diamond cubic Si, substitutional Zr (ZrSi), energetically preferred configuration in each charge state / DD-r2SCAN / lowest principal elastic dipole moment at charge 0 (positive sign: defect expands the lattice): -7.4 eV / second-largest principal component of the elastic dipole tensor for charge state 0 (positive if the defect expands the lattice): 10.0 eV / largest principal value of the elastic dipole tensor in charge state 0 (positive for lattice expansion): 10.0 eV
monoclinic HfO2 in P21/c, Re on Hf's site, in its lowest form at each charge / HSE06 (remark: the supercell may bias an open shell's anisotropy; not checked against measurements) / lowest principal value of the elastic dipole tensor for q = -1, E_F = E_VBM (positive = expansive): -4.7 eV / elastic dipole P_mid (intermediate eigenvalue, positive for outward expansion of the crystal), charge -1, E_F = VBM: 1.0 eV / highest principal component of the elastic dipole tensor, P_max (charge state -1, Fermi level at the valence band maximum, positive for expansion of the host): 5.8 eV